Calculated properties

formula  space group  system  theory  remark  calculated electronic band gap [eV]  observed
MnFe5Ni4  Pmmm  -  PBEsol+DMFT  -  0.0  -
Mo3B4  Immm  -  HSE12s  -  0.0  -
LaCu2GaSn  P4/nmm  (1 0 0) surface plane, 10.9 Å thick  r²SCAN  -  0.0  -
Ca5PdAu4  P4/mmm  (1 1 0) surface plane, 10.0 Å thick  vdW-DF3-opt1  -  0.0  -
Ca4Pb6As6O24BrCl  P-3  -  GW (G0W0 from r2SCAN)  -  5.1  -
IrCo5Al6  Cmmm  (0 1 0) surface plane, 18.2 Å thick  r²SCAN  -  0.0  -
InBiO2  -  (10-10) film, about 9 Å thick (on the ordered crystal's own axes), with Au for the outermost Bi  HSE06  -  0.0  -
Ca4GeTe3Se2  P1  -  optB88-vdW  -  2.0  -
ScPd  -  (110)-oriented slab, approx. thickness 9 Å, Y instead of the outermost Sc  HSE06  -  0.0  -
Ta2Pd4Hg3  C2/m  -  mBEEF  -  0.0  -
rutile RuO2  -  (1 0 0) surface plane, 11.2 Å thick  GGA-PBEsol  -  0.0  bulk RuO2 (rutile, P42/mnm): band gap = 0 eV (metallic, no gap)
ScAgF4  P21/c  (0 1 0) surface plane, 12.9 Å thick  HISS  -  5.2  -
Rb2AcOsO6  Fm-3m  (1 1 0) surface plane, 12.3 Å thick  rMS-RPBEl  -  0.0  -
Lu2TiO5  Cmcm  (0 0 1) surface plane, 5.1 Å thick  r2SCAN+D3(BJ)-ATM  -  3.0  -
NaCdAs  Pnma  (0 0 1) surface plane, 12.0 Å thick  HSE06  -  0.5  -
Ni5SiSe2  I4/mmm  -  r²SCAN  -  0.0  -
CaBiO2Cl  P21/m  -  PBEsol+D3(BJ)  -  3.6  -
Rb2VCl3F  Immm  (100) surface, 6.3 Å film  r2SCAN+D3(BJ)-ATM  not the ground state  1.1  -
Pd2Ni  I4/mmm  (0 0 1) surface plane, 21.8 Å thick  WC  -  0.0  -
α-Ga2O3  R-3c  -  HISS  -  5.8  band gap = 5.1 eV (α, corundum)
Pt2NiCu9  P-3m1  -  EV93  -  0.0  -
Hf3Zr2S2Se8  Cm  2D form, number of layers: 1  HSEsol+SOC  -  1.2  -
HfMo2Ga2  -  (100)-oriented slab, ~10 Å thick, indexed on the ordered crystal's axes, outermost Ga replaced by Al  BEEF-vdW  -  0.0  -
FeN4  P-1  (1 1 0) surface plane, 3.6 Å thick  HSEsol  -  1.0  -